* magnesium oxide, zirconium at the magnesium position, total magnetic moment 0 μB for q = +2 and 1 μB for q = +1: DD-r²SCAN (remark: such values missed their lab check) vertical emission energy if radiative (electron capture at charge +2) 1.31 eV, vertical photoionization energy (electron release from charge +1) 4.03 eV, vertical emission energy if radiative (hole capture at charge +1) 4.60 eV, vertical photoionization energy (hole release from charge +2) 7.32 eV
* β-silicon nitride, boron–silicon defect pair (B_Si–Si_N), 3-fold Si-coordinated N site, mean distance 1.73 Å, total magnetic moment 0 μB for q = +2 and 1 μB for q = +1: HSE06 (remark: such energies were too low in their lab check) vertical emission energy if radiative (electron capture at charge +2) 2.64 eV, vertical photoionization energy (electron release from charge +1) 5.51 eV, vertical emission energy if radiative (hole capture at charge +1) 0.26 eV, vertical photoionization energy (hole release from charge +2) 3.13 eV
* alpha-calcium fluoride, hydrogen interstitial defect, total magnetic moment 1 μB for q = 0 and 0 μB for q = -1: DD-r²SCAN (remark: one charge is never the lowest (negative U); such values missed their lab check) vertical emission energy if radiative (electron capture at charge 0) 2.45 eV, vertical photoionization energy (electron release from charge -1) 6.91 eV, vertical emission energy if radiative (hole capture at charge -1) 5.85 eV, vertical photoionization energy (hole release from charge 0) 10.31 eV
* α-alumina, tungsten interstitial defect, spin state with total moment 1 μB for defect charge +3 and 2 μB for defect charge +2, metastable form of the defect at charge +3: r2SCAN (remark: one charge is never the lowest (negative U); the same atoms are lower as another defect; such energies were too low in their lab check) vertical emission energy if radiative (electron capture at charge +3) 3.68 eV, vertical photoionization energy (electron release from charge +2) 5.88 eV, vertical emission energy if radiative (hole capture at charge +2) 1.27 eV, vertical photoionization energy (hole release from charge +3) 3.47 eV
* o-hafnium oxide [Pca21, No. 29], carbon at the oxygen position, 4-fold Hf-coordinated O site, mean distance 2.18 Å, total magnetic moment 1 μB for q = +5 and 0 μB for q = +4: r2SCAN (remark: it has rearranged away from the named sites; one charge is never the lowest (negative U); an unsure charge correction; a lower structure may be missing; such energies were too low in their lab check) vertical emission energy if radiative (electron capture at charge +5) 2.52 eV, vertical photoionization energy (hole release from charge +5) 2.42 eV
* 4H-silicon carbide, nitrogen–nitrogen defect pair (N_C–N_i), at a cubic (k) C lattice site, total spin moment 0 μB in the +2 charge state and 1 μB in the +1 charge state: HISS (remark: the pair isn't bound at some charges; such values missed their lab check) vertical emission energy if radiative (electron capture at charge +2) 2.50 eV, vertical photoionization energy (electron release from charge +1) 3.61 eV, vertical emission energy if radiative (hole capture at charge +1) 0.07 eV, vertical photoionization energy (hole release from charge +2) 1.18 eV
* monoclinic gallium oxide, calcium at the gallium position, 6-fold O-coordinated Ga site, mean distance 2.00 Å, total magnetic moment 1 μB for q = 0 and 0 μB for q = -1: DD-r²SCAN (remark: such values missed their lab check) vertical emission energy if radiative (electron capture at charge 0) 2.53 eV, vertical photoionization energy (electron release from charge -1) 5.19 eV
* bixbyite indium oxide [Ia-3, No. 206], gold at the indium position, In site with 6 O ligands, mean bond length 2.19 Å, net spin moment 1 μB when the charge is +1 and 0 μB when it is 0, metastable geometry at charge +1: HSE06 (remark: one charge is never the lowest (negative U); such energies were too low in their lab check) vertical emission energy if radiative (electron capture at charge +1) 0.44 eV, vertical photoionization energy (electron release from charge 0) 2.35 eV
* aluminum nitride, tungsten at the aluminum position, total magnetic moment 0 μB for q = +3 and 1 μB for q = +2: HISS (remark: such values missed their lab check) vertical emission energy if radiative (electron capture at charge +3) 3.79 eV, vertical photoionization energy (electron release from charge +2) 5.58 eV, vertical emission energy if radiative (hole capture at charge +2) 1.03 eV, vertical photoionization energy (hole release from charge +3) 2.82 eV
* silicon, platinum–fluorine defect pair (Pt_Si–F_i), spin state with total moment 0 μB for defect charge +1 and 1 μB for defect charge 0, metastable form of the defect at charge +1: DD-r²SCAN (remark: such values missed their lab check) vertical emission energy if radiative (electron capture at charge +1) 0.49 eV, vertical photoionization energy (electron release from charge 0) 0.71 eV, vertical emission energy if radiative (hole capture at charge 0) 0.44 eV, vertical photoionization energy (hole release from charge +1) 0.66 eV
* cubic boron arsenide [F-43m, No. 216], titanium at the boron position, total magnetic moment 1 μB for q = 0 and 2 μB for q = -1: HSE06 (remark: such energies were too low in their lab check) vertical emission energy if radiative (electron capture at charge 0) 0.43 eV, vertical photoionization energy (electron release from charge -1) 0.49 eV, vertical emission energy if radiative (hole capture at charge -1) 1.33 eV, vertical photoionization energy (hole release from charge 0) 1.39 eV
* cubic yttrium oxide, antimony at the yttrium position, 6-fold O-coordinated Y site, mean distance 2.28 Å, total magnetic moment 1 μB for q = -3 and 0 μB for q = -4: r2SCAN (remark: it has rearranged away from the named sites; one charge is never the lowest (negative U); the same atoms are lower as another defect; the host also self-traps holes; such energies were too low in their lab check) vertical emission energy if radiative (hole capture at charge -4) 3.36 eV
* anatase TiO2 [I41/amd], Al on Ti's site, net spin 2 μB at charge +1 and 1 μB at charge 0: HSE06 (remark: the same atoms are lower as another defect; such energies were too low in their lab check) vertical emission energy if radiative (electron capture at charge +1) 1.66 eV
* zinc-blende AlAs [F-43m], vanadium (V, which isn't a vacancy) on Al's site, net spin 2 μB at charge 0 and 3 μB at charge -1: DD-r²SCAN (remark: such values missed their lab check) vertical emission energy if radiative (electron capture at charge 0) 0.38 eV, vertical photoionization energy (electron release from charge -1) 0.80 eV, vertical emission energy if radiative (hole capture at charge -1) 1.55 eV, vertical photoionization energy (hole release from charge 0) 1.97 eV
* rutile tin dioxide, magnesium at the tin position, total magnetic moment 2 μB for q = 0 and 1 μB for q = -1: HISS (remark: such values missed their lab check) vertical emission energy if radiative (electron capture at charge 0) 0.95 eV, vertical photoionization energy (electron release from charge -1) 3.81 eV, vertical emission energy if radiative (hole capture at charge -1) 0.24 eV, vertical photoionization energy (hole release from charge 0) 3.10 eV
* hexagonal La2O3 [P-3m1], Fe on La's site, net spin 5 μB at charge 0 and 4 μB at charge -1: r2SCAN (remark: the host also self-traps holes; such energies were too low in their lab check) vertical emission energy if radiative (hole capture at charge -1) 1.07 eV, vertical photoionization energy (hole release from charge 0) 3.83 eV
* monoclinic zirconia, strontium at the zirconium position, total magnetic moment 1 μB for q = +1 and 0 μB for q = 0: HISS (remark: the same atoms are lower as another defect; such values missed their lab check) vertical emission energy if radiative (electron capture at charge +1) 3.28 eV